Simulation summary

[PET-MAD-S 1.6 (machine-learned potential)] cubic HfPo (space group Fm-3m): energy relative to the NiAs type structure = 414.9 meV/atom
[hybrid DFT (HSE06)] cubic NbS (space group Fm-3m) (remark: doubtful: it includes the strain energy of another functional's geometry): energy relative to the NiAs type structure = 559.1 meV/atom
[HSE12s] ScP (space group P63/mmc), started as wurtzite (remark: doubtful: it includes the strain energy of another functional's geometry): energy relative to the NiAs type structure = 125.8 meV/atom
[WC] SnTe (space group P63/mmc), started as wurtzite (remark: doubtful: it includes the strain energy of another functional's geometry): energy relative to the NiAs type structure = 117.2 meV/atom
[MACE-MPA-0 (machine-learned potential)] CdSe (space group P63/mmc), started as C2/m (remark: doubtful: it includes the strain energy of another functional's geometry): energy relative to the NiAs type structure = -71.56 meV/atom